First-principles data

| crystal | space group | case | functional | remark | result |
|---|---|---|---|---|---|
| NiSi | Pnma | interstitial F, another low site, F next to 1 Si and 3 Ni, 1.02 Å from the nearest ideal Si site | DFT-r2SCAN | not checked against measurements | relative energy (above r2SCAN's most stable site, which has F next to 1 Si and 2 Ni, host Si displaced off the lattice sites; without zero-point energy) 0.08 eV |
| cubic Ag | Fm-3m, no. 225 | hydrogen in an interstitial position (H(i)), other low-energy H position, CN = 4 (Ag), 1.78 Å to the nearest regular Ag lattice site | DFT-r2SCAN | not checked against measurements | E − E_ref (no ZPE, ref. = most stable site in r2SCAN, with H adjacent to 6 Ag) 0.06 eV |
| Mo3Al | Pm-3n | interstitial O, another low site, O next to 1 Al and 2 Mo, 1.41 Å from the nearest ideal Al site | RPBE on rescaled r2SCAN geometries | not checked against measurements | energy relative to the most stable r2SCAN site (O with 1 Al and 3 Mo neighbors) excluding zero-point energy 0.15 eV |
| cubic Al1 Ni1 | Pm-3m, no. 221 | oxygen in an interstitial position (O(i)), alternative low-energy configuration, O coordinated to 2 Al and 4 Ni, 1.43 Å from the closest Al site of the defect-free lattice | r2SCAN+rVV10 on rescaled r2SCAN geometries | not checked against measurements | energy relative to the most stable r2SCAN site (O with 2 Al and 2 Ni neighbors) excluding zero-point energy 0.03 eV |
| cubic Al2 Au1 | Fm-3m, no. 225 | fluorine in an interstitial position (F(i)), other low-energy F position, CN = 2 (Al), 1.50 Å to the nearest regular Al lattice site | RPBE on rescaled r2SCAN geometries | not checked against measurements | E − E_ref (no ZPE, ref. = most stable site in r2SCAN, with F adjacent to 2 Al) 0.09 eV |
| orthorhombic Si2 Ti1 | Cmcm, no. 63 | hydrogen in an interstitial position (H(i)), alternative low-energy configuration, H coordinated to 2 Si and 2 Ti, 1.56 Å from the closest Si site of the defect-free lattice | DFT-r2SCAN | not checked against measurements | energy relative to the most stable r2SCAN site (H with 2 Si and 2 Ti neighbors) excluding zero-point energy 0.06 eV |
| hexagonal N1 Ta1 | P-6m2, no. 187 | boron in an interstitial position (B(i)), other low-energy B position, CN = 3 (N), 1.70 Å to the nearest regular N lattice site | DFT-r2SCAN | not checked against measurements | relative energy (above r2SCAN's most stable site, which has B next to 1 N, host N displaced off the lattice sites; without zero-point energy) 0.03 eV |
| Mo3Si | Pm-3n | interstitial H, another low site, H next to 3 Mo and 1 Si, 1.75 Å from the nearest ideal Si site | RPBE on rescaled r2SCAN geometries | not checked against measurements | E − E_ref (no ZPE, ref. = most stable site in r2SCAN, with H adjacent to 4 Mo) 0.11 eV |